Simulation summary

## CsRbSn2O3 (R-3m)
LDA results
formation energy: -1.73 eV/atom

## Cd2PbS3 (I4/mmm)
r²SCAN results
formation energy: -0.65 eV/atom

## Ge2W (I4/mmm)
RPA@r2SCAN results
formation energy: 0.06 eV/atom

## Co6PdRh (P-6m2)
LAK results
remark: doubtful: it includes the strain energy of another functional's geometry
formation energy: 0.00 eV/atom

## Pd5SnPb (P4/mmm)
r²SCAN results
formation energy: -0.37 eV/atom

## AgRu (P4/mmm)
SevenNet-l3i5 (machine-learned potential) results
formation energy: 0.67 eV/atom

## CdGeIn2O5 (P3m1)
SevenNet-0 (machine-learned potential) results
remark: doubtful: it includes the strain energy of another functional's geometry
formation energy: -1.15 eV/atom

## UAu2Ge2 (I4/mmm)
SevenNet-0 (machine-learned potential) results
remark: not the ground state
formation energy: -0.13 eV/atom

## AgCo2NiRh2 (Amm2)
SevenNet-0 (machine-learned potential) results
formation energy: 0.22 eV/atom

## CF3I3Si (C2/m)
SevenNet-l3i5+D3(BJ) (machine-learned potential) results
remark: doubtful: it relaxed to a cell whose proportions differ from the given one's by over 8%
formation energy: -1.14 eV/atom

## Pt2SiSn (Fdd2)
MACE-MPA-0 (machine-learned potential) results
remark: doubtful: it relaxed to a cell whose proportions differ from the given one's by over 8%
formation energy: -0.60 eV/atom

## Ba2FeIr4Ge3 (P-4m2)
GGA-PBEsol results
formation energy: -0.38 eV/atom

## Rb4HgP2 (R-3m)
MS2 results
remark: doubtful: it includes the strain energy of another functional's geometry
formation energy: -0.39 eV/atom

## CaO3Zn2 (I-4m2)
r²SCAN results
formation energy: -2.06 eV/atom

## Fe3IrSi4 (R3)
LDA results
remark: doubtful: it includes the strain energy of another functional's geometry
formation energy: -0.67 eV/atom

## Au3C6CoKN6 (P312)
r²SCAN results
remark: doubtful: the run may have ended in a false, metastable or unconverged electronic or spin state
formation energy: 0.11 eV/atom

## CuV2 (Fmmm)
MACE-MPA-0 (machine-learned potential) results
formation energy: 0.03 eV/atom

## GeSeU (I4/mmm)
GGA-PBEsol results
formation energy: -0.77 eV/atom

## InLa6Pb2 (P-62m)
HSE06 results
formation energy: -0.56 eV/atom

## Ti6Co5Ni (Immm)
r²SCAN results
formation energy: -0.41 eV/atom

## Ag2SnTl3Zr2 (Fmmm)
r²SCAN results
formation energy: -0.10 eV/atom

## BrPbSbSr (R3m)
r2SCAN+rVV10 results
formation energy: -1.29 eV/atom

## BaO4W (I41/amd)
vdW-DF2 results
formation energy: -3.04 eV/atom
expt.: BaO4W (I41/a): formation enthalpy = -1703 kJ/mol (298 K)

## AgAlMgSe3 (Cm)
HSE06 results
remark: doubtful: it includes the strain energy of another functional's geometry
formation energy: -0.97 eV/atom

## Ag13In3 (Amm2)
BEEF-vdW results
formation energy: -0.01 eV/atom

## BC2Ca3Ge3La6 (C2/m)
optB88-vdW results
remark: doubtful: it includes the strain energy of another functional's geometry
formation energy: -0.39 eV/atom

## MgSSeZn (P2/m)
HSE06 results
remark: doubtful: it includes the strain energy of another functional's geometry
formation energy: -1.03 eV/atom

## CoNb (Pnma)
HSE06 results
formation energy: 0.27 eV/atom

## CsK5Sb2 (P3m1)
SCAN+rVV10 results
formation energy: -0.49 eV/atom

## AlInPt6 (P4/mmm)
r2SCAN-L results
formation energy: -0.52 eV/atom

## Au3Ti4 (I4/mmm)
r²SCAN results
formation energy: -0.42 eV/atom

## Ag2Cu3FeSn6 (P3m1)
GGA-PBEsol results
formation energy: 0.00 eV/atom